With SevenNet-l3i5 (machine-learned potential), we obtain for HfV3O8 in Pm a volume of 17.8 Å³ per atom. With DFT-PBE, we obtain for Pb2ZrTiO6 in Cm a volume of 14.2 Å³ per atom. Calculations on HgMnS2 in P3m1 with DFT-r2SCAN (remark: not the ground state) yield a net moment of 1.25 μB per atom. Calculations on Ag3Zn3Ga2 in Amm2 with DFT-PBEsol yield a volume of 15.5 Å³ per atom. With DFT-PBEsol, we obtain for Sn5C4Ge in R3m an energy of formation of 0.81 eV per atom. With DFT-r2SCAN, we obtain for tetragonal ZrOS in P4/nmm (-1% uniaxial strain along [110]) an energy relative to the unstrained cell of 1.154 meV/atom and a uniaxial stress, positive in tension of -2.720 GPa. Calculations on Ba4ScSbTa2O12 in P4/mmm with DFT-PBEsol yield a density of states within about 0.4 eV of the Fermi level of 0.130 states/eV per atom. Calculations on MgCdPb2O4 in Pm (+5.4% shear strain between [001] and [010]) with DFT-PBE yield a static permittivity of 11.5.